Calculated properties

With r²SCAN, we obtain for Ti4FeNi3Pb3Bi in R3m, no. 160 a compression modulus of 116 GPa.